Simulation summary

1. ordered PbS₀.₅Se₀.₅ (11-20) surface [R-3m, rhombohedral], thickness t = 6.5 Å: PBE ⟨dNN⟩ 2.926 Å, separation of the film's two opposite outermost atomic planes 4.300 Å, shortest interatomic distance 2.878 Å
2. NiPtSi₂ (010) surface [Pmc2₁, orthorhombic], thickness t = 11.6 Å: PBEsol ⟨dNN⟩ 2.312 Å, separation of the film's two opposite outermost atomic planes 10.25 Å, shortest interatomic distance 2.262 Å
3. Cu₂Co (110) surface [I4/mmm, tetragonal], thickness t = 3.5 Å: PBEsol ⟨dNN⟩ 2.359 Å, separation of the film's two opposite outermost atomic planes 1.756 Å, shortest interatomic distance 2.213 Å
4. ordered HgSe₀.₄Te₀.₆ (11-20) surface [R3m, rhombohedral], thickness t = 6.9 Å: PBE ⟨dNN⟩ 2.728 Å, separation of the film's two opposite outermost atomic planes 5.114 Å, shortest interatomic distance 2.636 Å
5. CuMgSe₂ (100) surface [Pmn2₁, orthorhombic], thickness t = 6.0 Å: PBEsol ⟨dNN⟩ 2.380 Å, separation of the film's two opposite outermost atomic planes 4.653 Å, shortest interatomic distance 2.277 Å
6. CoRh (11-20) surface [R-3m, rhombohedral], thickness t = 3.9 Å: PBEsol ⟨dNN⟩ 2.403 Å, separation of the film's two opposite outermost atomic planes 2.498 Å, shortest interatomic distance 2.213 Å
7. Ru₂VTa (110) surface [P4/mmm, tetragonal], thickness t = 4.1 Å: PBEsol ⟨dNN⟩ 2.516 Å, separation of the film's two opposite outermost atomic planes 2.103 Å, shortest interatomic distance 2.476 Å
8. ordered InAs₀.₅Sb₀.₅ (11-20) surface [R3m, rhombohedral], thickness t = 4.5 Å: PBEsol ⟨dNN⟩ 2.664 Å, separation of the film's two opposite outermost atomic planes 3.121 Å, shortest interatomic distance 2.589 Å
9. Al₄Mg (010) surface [P-1, triclinic], thickness t = 4.7 Å: PBEsol ⟨dNN⟩ 2.785 Å, separation of the film's two opposite outermost atomic planes 3.773 Å, shortest interatomic distance 2.757 Å
10. Ga₂AlN₃ [Fmm2, orthorhombic], free-standing 2D crystal, number of layers: 2: r2SCAN+rVV10 ⟨dNN⟩ 1.836 Å, height difference Δz between the highest and lowest atoms 3.313 Å, mean layer spacing 2.761 Å
11. AlGa₂As₃ (010) surface [Imm2, orthorhombic], thickness t = 18.3 Å: PBE ⟨dNN⟩ 2.475 Å, separation of the film's two opposite outermost atomic planes 16.70 Å, shortest interatomic distance 2.454 Å
12. TaSiC₂ (11-20) surface [R3m, rhombohedral], thickness t = 9.6 Å: PBEsol ⟨dNN⟩ 1.905 Å, separation of the film's two opposite outermost atomic planes 8.164 Å, shortest interatomic distance 1.805 Å
13. TlAgSe (010) surface [Pnma, orthorhombic], thickness t = 7.0 Å: PBE ⟨dNN⟩ 2.729 Å, separation of the film's two opposite outermost atomic planes 5.347 Å, shortest interatomic distance 2.494 Å
14. Mo₂Ti₂CN (100) surface [I-4m2, tetragonal], thickness t = 8.5 Å: PBE ⟨dNN⟩ 2.024 Å, separation of the film's two opposite outermost atomic planes 6.776 Å, shortest interatomic distance 1.975 Å
15. ScTaO4 [I-4m2], (100) surface, 3.9 Å film: r2SCAN ⟨dNN⟩ 1.936 Å, separation of the film's two opposite outermost atomic planes 3.214 Å, shortest interatomic distance 1.823 Å
16. AgInSn [P3m1], (11-20) surface, 5.1 Å film: PBE ⟨dNN⟩ 2.930 Å, separation of the film's two opposite outermost atomic planes 3.686 Å, shortest interatomic distance 2.782 Å
17. NbTaO₅ (100) surface [Pmn2₁, orthorhombic], thickness t = 5.8 Å: PBEsol ⟨dNN⟩ 1.865 Å, separation of the film's two opposite outermost atomic planes 5.147 Å, shortest interatomic distance 1.806 Å
18. boron nitride [P-6m2, hexagonal], free-standing 2D crystal, number of layers: 3: rev-vdW-DF2 ⟨dNN⟩ 1.449 Å, height difference Δz between the highest and lowest atoms 6.549 Å, mean layer spacing 3.274 Å
19. Ni₂Pd₄Si₃ (010) surface [Amm2, orthorhombic], thickness t = 5.3 Å: PBEsol ⟨dNN⟩ 2.322 Å, separation of the film's two opposite outermost atomic planes 4.124 Å, shortest interatomic distance 2.265 Å
20. NiPdGe₂ (100) surface [Pmn2₁, orthorhombic], thickness t = 5.3 Å: PBE ⟨dNN⟩ 2.383 Å, separation of the film's two opposite outermost atomic planes 3.610 Å, shortest interatomic distance 2.328 Å
21. lutetium niobate (001) surface [P2/c, monoclinic], thickness t = 5.2 Å: PBEsol ⟨dNN⟩ 1.914 Å, separation of the film's two opposite outermost atomic planes 4.496 Å, shortest interatomic distance 1.836 Å
22. rutile hafnium oxide (100) surface, thickness t = 4.8 Å: PBEsol ⟨dNN⟩ 1.952 Å, separation of the film's two opposite outermost atomic planes 4.248 Å, shortest interatomic distance 1.944 Å
23. C40 TaSi2 [P6222], (0001) surface, 11.0 Å film: PBE ⟨dNN⟩ 2.594 Å, separation of the film's two opposite outermost atomic planes 8.995 Å, shortest interatomic distance 2.541 Å
24. BiSbSe2Te [R3m], sheet, 1 layer: PBE+D3(BJ) ⟨dNN⟩ 2.896 Å, height difference Δz between the highest and lowest atoms 7.251 Å, a-axis lattice constant 4.135 Å
25. iron palladium (10-10) surface [R-3m, rhombohedral], thickness t = 4.7 Å: PBE ⟨dNN⟩ 2.490 Å, separation of the film's two opposite outermost atomic planes 3.551 Å, shortest interatomic distance 2.372 Å
26. MoW₂Si₆ (100) surface [C2/m, monoclinic], thickness t = 11.8 Å: PBE ⟨dNN⟩ 2.510 Å, separation of the film's two opposite outermost atomic planes 11.37 Å, shortest interatomic distance 2.356 Å
27. Hg2SSe [P3m1], (11-20) surface, 6.4 Å film: PBEsol ⟨dNN⟩ 2.518 Å, separation of the film's two opposite outermost atomic planes 4.659 Å, shortest interatomic distance 2.448 Å
28. NiCoB (110) surface [Fmmm, orthorhombic], thickness t = 5.3 Å: PBEsol ⟨dNN⟩ 2.017 Å, separation of the film's two opposite outermost atomic planes 4.611 Å, shortest interatomic distance 1.985 Å
29. In₂Sr₄PN (010) surface [Amm2, orthorhombic], thickness t = 3.9 Å: PBE ⟨dNN⟩ 2.678 Å, separation of the film's two opposite outermost atomic planes 2.750 Å, shortest interatomic distance 2.236 Å
30. GdEuO2 [R3m], (11-20) surface, 3.8 Å film: PBE ⟨dNN⟩ 2.241 Å, separation of the film's two opposite outermost atomic planes 2.133 Å, shortest interatomic distance 2.194 Å
31. NiAl [Pmmn], (001) surface, 15.3 Å film: PBE ⟨dNN⟩ 2.455 Å, separation of the film's two opposite outermost atomic planes 13.56 Å, shortest interatomic distance 2.440 Å
32. Au, (111) film, about 12 Å thick, with Ag for the outermost Au: PBEsol ⟨dNN⟩ 2.864 Å, height difference Δz between the highest and lowest atoms 9.337 Å, first-neighbor distance from a substitutional site to the film's host atoms 2.857 Å